Calculated properties

Task: estimate the r2SCAN meta-GGA result for the (100) surface plane of orthorhombic Al2 O4 Pb1 in Ama2.
Answer: specific surface energy 1.06 J/m²

Q: What does r2SCAN meta-GGA give for the (211) surface plane of monoclinic Ba12 Pd1 S28 Zn11 Zr2 in Cm (remark: may be polar)?
A: The specific surface energy is 0.54 J/m².

Task: estimate the r2SCAN meta-GGA result for the (21-30) surface of SrPd5 in P6/mmm.
Answer: specific surface energy 1.39 J/m²

Task: estimate the r2SCAN+rVV10 result for the (001) surface plane of triclinic As2 Ge3 Sr16 Te7 in P1 (remark: may be polar).
Answer: specific surface energy 0.68 J/m²

Task: estimate the r2SCAN meta-GGA result for the (21-31) surface plane of trigonal Ge5 Mg1 O14 Sr3 in P321.
Answer: specific surface energy 1.13 J/m²

Task: estimate the GGA-PBEsol result for the (010) surface plane of monoclinic Os1 Pt7 Ru8 Sc15 Si1 in Cm.
Answer: specific surface energy 1.99 J/m²

Task: estimate the r2SCAN meta-GGA result for the (10-4) surface plane of monoclinic Pd7 Se2 in P2_1/c.
Answer: specific surface energy 0.93 J/m²

Task: estimate the r2SCAN meta-GGA result for the (210) surface plane of orthorhombic ordered In0.25Ga0.75N in Pmn2_1.
Answer: specific surface energy 1.69 J/m²

Task: estimate the r2SCAN+rVV10 result for the (011) surface plane of realgar (As4S4).
Answer: specific surface energy 0.17 J/m²

Task: estimate the GGA-PBEsol result for the (01-12) surface plane of rhombohedral Ga2 Ge5 Ni4 in R-3m (spin-restricted).
Answer: specific surface energy 0.96 J/m²

Task: estimate the r2SCAN meta-GGA result for the (100) surface of La2AlRhO6 in P21/c.
Answer: specific surface energy 1.62 J/m²

Q: What does r2SCAN meta-GGA give for the (001) surface plane of tetragonal Cu3 P2 Pt5 in I4/mmm?
A: The specific surface energy is 0.96 J/m².